First-principles data

| formula | space group | case | functional | remark | result | observed |
|---|---|---|---|---|---|---|
| Au2SnBi | P-6m2, No. 187 | substitutional Pb on the Bi site, site fraction 1/8 | r²SCAN | - | substitution energy -0.2 eV | - |
| HfCoSi2 (100) surface | Cmcm, No. 63 | 9.3-Å-thick slab | r²SCAN | - | surface energy 2.0 J/m2 | - |
| Nb4W3 (010) surface | Cm, No. 8 | 4.8-Å-thick slab | HSE06 | doubtful: it includes the strain energy of another functional's geometry | surface energy 3.3 J/m2 | - |
| Zr3GaN2 | P63/mmc, No. 194 | substitutional P on the N site, site fraction 1/12 | r²SCAN | - | substitution energy 2.4 eV | - |
| Y3Cu | P4/mmm, No. 123 | substitutional Au on the Cu site, 12.5% Au doping | HSE06 | - | density of states within about 0.4 eV of the Fermi level 1.031 states/eV per atom | - |
| BaAuCu | P-6m2, No. 187 | substitutional Pt on the Au site, site fraction 1/8 | r²SCAN | doubtful | density of states within about 0.4 eV of the Fermi level 0.361 states/eV per atom | - |
| W4MoS7Se3 | Cm | sheet, 2 layers | r²SCAN+D3(BJ) | - | calculated smallest direct gap 1.614 eV | - |
| 2H delafossite silver aluminate | - | substitutional Li on the Al site, site fraction 1/8 | r²SCAN | - | net spin moment of the cell 2 μB; largest spin moment on one atom 0.159 μB | - |
| Sr2VN3 (001) surface | C2/c, No. 15 | 12.2-Å-thick slab | PBEsol | - | ionization energy 4.0 eV | - |
| ordered In0.75Ga0.25P0.25Sb0.75 | P1, No. 1 | - | SG4 | - | calculated gap between filled and empty levels 0.170 eV | - |
| Cd6HgTe7 | R3m, No. 160 | - | sX-LDA | - | calculated widest gap near the Fermi level 0.818 eV; calculated gap between filled and empty levels 0.818 eV | - |
| hexagonal iron germanide | P6/mmm, No. 191 | - | v2-sregTM | - | density of states within about 0.4 eV of the Fermi level 0.740 states/eV per atom; spin polarisation near the Fermi level -40.65 %; largest spin moment on one atom 1.471 μB | ordered moment = 1.67 μB (hexagonal, for Fe, 4.2 K) |
| strontium trisulfide | - | (100) thin film, ca. 13 Å thick, outermost sulfur exchanged for selenium | r²SCAN | - | electron affinity 3.9 eV | - |
| WCo4Al (10-10) surface | P-3m1, No. 164 | 4.0-Å-thick slab | WC | - | work function 4.2 eV | - |
| LaScSe2 | R-3m | (11-20) surface, 11.9 Å film | PBEsol | - | work function 2.7 eV | - |
| ordered Mg0.75Cd0.25O | Cmmm, No. 65 | substitutional N on the O site (next to 1 Cd and 5 Mg), site fraction 1/16 | MACE-MPA-0+D3(BJ) (machine-learned potential) | - | substitution energy 4.6 eV | - |
| CoAgAl2 | I-4m2 | Cu substituting for Co, 1 in 9 | LDA | doubtful: it includes the strain energy of another functional's geometry | substitution energy 0.3 eV | - |
| Sr2Ti3O8 | C2/m, No. 12 | substitutional Sc on the Ti site (site 2 of 2), site fraction 1/6 | HSE06 | doubtful: it includes the strain energy of another functional's geometry | substitution energy 2.3 eV | - |
| Tl2HfBr2I4 | C2/m, No. 12 | - | r²SCAN | - | volume 38 Å³/atom | - |
| ZnMoN2 (11-20) surface | P63mc, No. 186 | 5.8-Å-thick slab | HSE06 | - | electron affinity 3.4 eV | - |
| NaCu2H2Se2O10 | C2/m, No. 12 | neutral O-site vacancy (site 2 of 4), 34-atom host supercell | r²SCAN | - | net spin moment of the cell 1.998 μB; largest spin moment on one atom 0.450 μB | - |
| trirutile MgBi2O6 | - | substitutional W on the Bi site, site fraction 1/8 | HSE06 | - | calculated widest gap near the Fermi level 0.934 eV; calculated gap between filled and empty levels 0.000 eV | MgBi2O6 (P42/mnm): band gap = 1.8 eV (approximate, n-type conducting) |
| Nb4GeC2Sb | P-6m2 | Si substituting for Ge, 1 in 4 | HSE06 | - | density of states within about 0.4 eV of the Fermi level 0.371 states/eV per atom | - |
| C16N8H48Br3Cl | P1, No. 1 | - | HLE16 | - | mean electronic relative permittivity 2.274; long-wavelength refractive index (mean over directions) 1.508 | - |
| Au6Sn2Bi (001) surface | C2/c, No. 15 | 3.5-Å-thick slab | r²SCAN+D3(BJ) | doubtful: it includes the strain energy of another functional's geometry | surface energy 0.8 J/m2 | - |
| MgY2Rh | P4/mmm, No. 123 | - | PBEsol+DMFT | - | largest lasting moment of a d shell in the paramagnet 0.036 μB; largest instantaneous moment of a d shell 1.200 μB | - |
| MoPd6Al | P4/mmm | - | PBEsol+DMFT | - | largest lasting moment of a d shell in the paramagnet 0.762 μB; largest instantaneous moment of a d shell 1.971 μB | - |
| Ba2LiAgHfS5 | P-1 | - | PBEsol | - | formation energy -1.6 eV/atom | - |
| omega-titanium | - | substitutional Al atom (14-fold site), site fraction 1/36 | SOGGA11 | - | density of states within about 0.4 eV of the Fermi level 1.139 states/eV per atom | - |
| AgCuIn2Bi2 | F222, No. 22 | neutral antisite Bi on the Ag sublattice, 36-atom host supercell | HSE06 | - | density of states within about 0.4 eV of the Fermi level 0.333 states/eV per atom | - |
| zirconia | P42/nmc, No. 137 | substitutional Sn on the Zr site, site fraction 1/16 | HSE06 | doubtful: it includes the strain energy of another functional's geometry | substitution energy 6.2 eV | - |
| ordered Ta0.5Nb0.5 | Fd-3m, No. 227 | - | HSE12s | - | density of states within about 0.4 eV of the Fermi level 1.193 states/eV per atom | - |